Calculated properties

strained cells' levels (r2SCAN, without spin-orbit coupling) run on Ge2Te3 (No. 1) finished: electron deformation potential = 0.7 eV
strained cells' levels (r2SCAN, without spin-orbit coupling) run on BaCu2O4 (No. 88), temperature: 900, bands: hse06, carriers: electrons, doping: 19 finished: electron deformation potential = 1.7 eV